PBEsol gives PdPtTe10 (palladium platinum telluride) [P-1] a formation energy of -0.15 eV/atom.